DFT results

## Sb substituted for Si at the Σ3 (112)[1-10] STGB in cubic fluorite-type CoSi2, solute on the Si site 2.4 Å away from the interface plane, boundary area of 1.04 nm² per solute atom
r²SCAN results
remark: not checked against measurements
ΔE_seg from a substitutional site in bulk CoSi2 (negative = attractive): -0.04 eV